compound, system, method, remark, "log10 of the net rate per site in s⁻¹ at 150 °C, ignoring competing reactions", "log10 of the net rate per site in s⁻¹ at 250 °C, ignoring competing reactions", "log10 of the net rate per site in s⁻¹ at 350 °C, ignoring competing reactions", "log10 of the net rate per site in s⁻¹ at 450 °C, ignoring competing reactions"
a-SiO2 with an OH site density of 4.1 sites/nm², "reaction C8H11O2Si* + H* → C6H6 + C2H6O2Si* at a full inhibitor layer of trimethoxy(phenyl)silane (bound by SiPh(OMe)3 + H* → SiC8H11O2* + CH4O; 2.1 per nm²), lateral cell area: 1.45 nm²", transition-state theory on ωB97M-V//r2SCAN+rVV10, r2SCAN+rVV10 missed its lab check on layers' densities and losses; one patch of a glass that a learned potential made; the slab has a lower form, -9.1, -5.0, -2.2, -0.1